Q: What does DD-PBE0 on HSE06 geometries give for the complex formed by H at an interstitial site and a Ti substitutional on Hf (Hᵢ–Ti_Hf) in HfO₂ (Pca2₁) (charge -3, spin 1, about C1 symmetry, nucleus: Hf with 7 O at 2.04 to 2.28 Å, 3.51 Å from the atom with the most spin) (remark: hardly checked against measurements for such a metal; the electron may be partly the host's own; the isotropic part lacks core polarization)?
A: The isotropic hyperfine coupling constant of ¹⁷⁷Hf is 2.33 MHz and the ¹⁷⁷Hf anisotropic hyperfine parameter b (A∥ = a + 2b) is 0.13 MHz.